{"compound": "Zr2CrZn", "space_group": "P4/mmm", "system": "(110) surface, 11.5 Å film", "method": "DFT (r2SCAN)", "average DOS within approximately ±0.2 eV of the Fermi level [states/eV per atom]": 0.748, "spin polarization near E_F [%]": -42.72, "maximum local spin moment [Bohr magnetons]": 3.398}